Computed values

crystal	case	theory	remark	result
AlF2I* → AlFI* + F* on Al/Rh-terminated RhAl(110)	-	RPBE//rev-vdW-DF2	this method puts whole depositions too far uphill; a pose with a barely broken bond is lower	reaction energy (each species adsorbed separately) 0.40 eV
NH3* + O* → NH2* + OH* step on the (211) surface of Ir	-	RPBE//rev-vdW-DF2	not checked against measurements	reaction energy (each species adsorbed separately) -0.26 eV
a-SiO2 (4.1 OH/nm²)	reaction O-H* + RuO4 → O-RuO3(OH)*, surface cell area 1.45 nm²	optB88-vdW//r²SCAN+rVV10	not checked against measurements; one patch of a glass that a learned potential made; the slab has a lower form	reaction energy (from the separated reactants to the adsorbed products) 0.41 eV
otherwise clean Si(001)-2×1, with one P atom just under the site	reaction Cl* + H* → HCl(g) (recombinative desorption) at neighbouring atoms of two dimers in one row (Si-Cl and Si-H), 2.36 nm² cell	rev-vdW-DF2//r²SCAN+rVV10	not checked against measurements	reaction energy (to the separated products) 2.63 eV
amorphous phase of Al2O3	reaction Al-O + HCl → Al-Cl + H-O of one molecule with one Al-O bond, one representative bond, d(Al–O) = 1.79 Å, forming ∠Al–O–Al = 125° and 134°, attacked Al bound to 4 O, leaving O to 3 Al	r²SCAN on r²SCAN+rVV10 geometries	the same calculation in r2SCAN+rVV10 missed its lab check on reaction energies; a learned potential made the glass; other bonds change too; the search is unsure in glasses with a metal; the molecule falls apart with no barrier	reaction energy (from the free gas and the empty glass, negative if favourable) 2.50 eV
reaction TiF4* + Si* → TiF3* + SiF* on Si-terminated C49-TiSi2(021) (axes a < c < b)	-	rev-vdW-DF2	this method puts whole depositions too far uphill; the surface itself rearranges	reaction energy (each species adsorbed separately) -1.16 eV
CHCC* → CH* + C2* reaction on silicon-terminated IrSi(011) (axes b < a < c)	-	RPBE//rev-vdW-DF2	not checked against measurements	reaction energy (each species adsorbed separately) 0.88 eV
the reaction SiH2I2* → SiH2I* + I* on Si-terminated NiSi2(111)	-	r²SCAN+rVV10//rev-vdW-DF2	not checked against measurements	reaction energy (each species adsorbed separately) -1.23 eV